DFT results

formula, space group, case, theory, remark, result, experiment
MoWS4, -, "atomically thin sheet, uniaxial strain of +3% in the sheet plane, transverse to the shortest primitive vector", GFN1-xTB (tight binding), -, mh* (harmonic average over directions) 1.051 mₑ; strain energy 7.459 meV/atom; uniaxial membrane stress (negative in compression) 2.548 N/m, -
CdBiS2Cl, -, sheet, WC, -, mh* (harmonic average over directions) 0.433 mₑ, -
SnCaHf2O6, "Amm2, No. 38", -, PBE, -, mh* (harmonic average over directions) 1.756 mₑ, -
Rb2SiF6, Fm-3m, -, PBEsol+D3, doubtful, mh* (harmonic average over directions) 7.090 mₑ, -
CuBiSCl2, Cmcm, -, rev-vdW-DF2, doubtful, mh* (harmonic average over directions) 1.171 mₑ, -
boron nitride, "Fmm2, No. 42", -, r2SCAN+rVV10, -, mh* (harmonic average over directions) 0.929 mₑ, -
GeSi3O8, "Immm, No. 71", +1.5% (010) biaxial strain, r2SCAN, -, mh* (harmonic average over directions) 1.279 mₑ; strain energy 8.812 meV/atom; average in-plane stress (tensile positive) 11.18 GPa, -
AlB3P4, P-43m, +4.5% uniaxial strain along [111], PBE, -, mh* (harmonic average over directions) 0.309 mₑ, -
B12PbSn, "P4/mmm, No. 123", -, PBE, doubtful, mh* (harmonic average over directions) 0.415 mₑ, -
ZrO2, P42/nmc, "+3.6% uniaxial strain along [110], other dimensions held", r2SCAN, doubtful, mh* (harmonic average over directions) 1.373 mₑ, -
stannous oxide, -, "atomically thin sheet, uniaxial strain of +2% in the sheet plane, transverse to the shortest primitive vector", WC, -, mh* (harmonic average over directions) 0.956 mₑ; strain energy 0.023 meV/atom; uniaxial membrane stress (negative in compression) 0.090 N/m, -
HfZr3S8, P-42m, -, PBE, doubtful, mh* (harmonic average over directions) 0.756 mₑ, -
PbZnO2, "P4/nmm, No. 129", +2% (001) biaxial strain, r2SCAN, -, mh* (harmonic average over directions) 0.775 mₑ, -
AsCuS2, "P3m1, No. 156", -, PBE, -, mh* (harmonic average over directions) 0.371 mₑ, -
W3MoSe4Te4, "Pm, No. 6", "uniaxial [100] strain of +2.4%, laterally clamped", LDA, -, mh* (harmonic average over directions) 1.128 mₑ, -
Sr2HfTiO6, "P4/mmm, No. 123", -, r2SCAN, doubtful, mh* (harmonic average over directions) 1.329 mₑ, -
ScSb3Se2Te4, Pm, -, PBE+D3(BJ), -, mh* (harmonic average over directions) 0.143 mₑ, -
21R-SiC, R3m, +0.75% uniaxial strain along [1-100], PBEsol, -, "mh* (harmonic average over directions) 0.623 mₑ; strain energy 0.820 meV/atom; σ (uniaxial, tension positive) 3.443 GPa", "unstrained SiC (α, P63mc): hole mass = 1 m_e (weighted average)"
Ag3BiSe3, "R3c, No. 161", -, PBE, -, mh* (harmonic average over directions) 0.384 mₑ, -
Pb2CuTeO6, I4/m, -1% biaxial strain in the (001) plane, PBEsol, doubtful, mh* (harmonic average over directions) 1.154 mₑ, -
SnSi3O8, C2, -, PBEsol, doubtful, mh* (harmonic average over directions) 3.673 mₑ, -
LaYLuScO6, "R3, No. 146", -, PBE, -, mh* (harmonic average over directions) 1.368 mₑ, -
Hf2ZrS5Se, "P3m1, No. 156", "(0001) in-plane biaxial strain of +1.5%, no out-of-plane cell relaxation", PBE+D3(BJ), -, mh* (harmonic average over directions) 0.318 mₑ; strain energy 4.623 meV/atom; average in-plane stress (tensile positive) 2.336 GPa, -
TaSbO5, "I4mm, No. 107", -, PBE, doubtful, mh* (harmonic average over directions) 1.497 mₑ, -
rhombohedral caesium germanium iodide, -, +1% (11-20) biaxial strain, r2SCAN, -, mh* (harmonic average over directions) 0.223 mₑ; strain energy 0.520 meV/atom; average in-plane stress (tensile positive) 0.184 GPa, -
CdZnSe2, "P3m1, No. 156", -, PBE+D3(BJ), -, mh* (harmonic average over directions) 0.206 mₑ, -
KCdLuH6, P3m1, -, optB86b-vdW, -, mh* (harmonic average over directions) 0.346 mₑ, -
vacancy-ordered double perovskite Cs2SnCl6, Fm-3m, -, TPSS, doubtful, mh* (harmonic average over directions) 2.548 mₑ, -
disodium oxide, "Pnma, No. 62", "uniaxial [100] strain of +3%, laterally clamped", PBE, doubtful, mh* (harmonic average over directions) 1.058 mₑ, -
InAl2P2As, "P3m1, No. 156", -, PBEsol, -, mh* (harmonic average over directions) 0.250 mₑ, -
ScIn2Al3N6, "P31m, No. 157", -, LDA, doubtful, mh* (harmonic average over directions) 2.717 mₑ, -
bridgmanite (magnesium metasilicate), "Pnma, No. 62", "uniaxial [100] strain of +1.5%, laterally clamped", LDA, -, "mh* (harmonic average over directions) 1.413 mₑ; strain energy 3.083 meV/atom; σ (uniaxial, tension positive) 7.846 GPa", -